Simulation summary

According to DD-r²SCAN, Ca on Ga's site next to a vacancy of Ga in β-Ga2O3 (space group C2/m) (on the Ga site with 4 O neighbours at a mean 1.84 Å and the Ga site with 6 O neighbours at a mean 2.00 Å, net spin 1 μB at charge +1 and 2 μB at charge 0) (remark: the same atoms are lower as another defect; the spin is unsure; may be a broken-symmetry spin state; the carrier's state changes on the way, so the curve is extrapolated; from an extrapolated curve; such barriers missed their lab check, and real ones can be far lower) has a classical thermal barrier for electron capture from the 1D configuration-coordinate model, starting charge state +1 of 0.91 eV. At the HISS level, S_N-Ca_Ga in wurtzite gallium(III) nitride (N↑ − N↓ equivalent to 1 μB at q = +1 and 0 μB at q = 0) (remark: such barriers missed their lab check, and real ones can be far lower) shows a classical thermal barrier for electron capture from the 1D configuration-coordinate model, starting charge state +1 of 2.37 eV, a hole capture barrier Eb (classical, CCD, initial charge state q = 0) of 0.00 eV and a Marcus barrier for hole capture in charge state 0 of 0.00 eV.